{"formula": "MnCu₄Se₄", "sg": "I4̄2m", "case": "(001) surface plane, film thickness 22.2 Å", "xc": "PET-OMat-S (machine-learned potential)", "specific surface energy [J/m^2]": 0.52}
{"formula": "Ti₂Si", "sg": "P6̄2m", "case": "(101̄0) surface plane, film thickness 5.9 Å", "xc": "DFT-HSE06", "remark": "doubtful: it includes the strain energy of another functional's geometry", "specific surface energy [J/m^2]": 2.65}
{"formula": "AuMg₂Ba", "sg": "R3m", "case": "(112̄0) surface plane, film thickness 7.2 Å", "xc": "HISS", "remark": "doubtful: it includes the strain energy of another functional's geometry", "specific surface energy [J/m^2]": 0.58}
{"formula": "HfTiN2", "sg": "P63/mmc", "case": "(11-20) surface, 7.7 Å film", "xc": "HSE12", "remark": "doubtful: it includes the strain energy of another functional's geometry", "specific surface energy [J/m^2]": 2.77}
{"formula": "Zn₄Zr₅Mg", "sg": "P4/mmm", "case": "(101) surface plane, film thickness 6.5 Å", "xc": "DFT-PBEsol", "specific surface energy [J/m^2]": 1.78}
{"formula": "Ca3NiIn3Ge2", "sg": "P-62m", "case": "(10-10) surface, 6.3 Å film", "xc": "DFT-HSE06", "remark": "doubtful: it includes the strain energy of another functional's geometry", "specific surface energy [J/m^2]": 1.03}
{"formula": "InPt₂Ti₂", "sg": "P4/mbm", "case": "(100) surface plane, film thickness 7.4 Å", "xc": "DFT-PBEsol", "specific surface energy [J/m^2]": 2.07}
{"formula": "LaZnAsN", "sg": "P63mc", "case": "(11-20) surface, 4.0 Å film", "xc": "DFT-HSE06", "remark": "doubtful: it includes the strain energy of another functional's geometry", "specific surface energy [J/m^2]": 0.72}